DFT results

compound	symmetry	method	result
RbMnBi	P4/nmm	DFT-LDA	V/N 30 A^3/atom
Zr6Co4AgAu	I4/mmm	HSE	computed electronic band gap 0.0 eV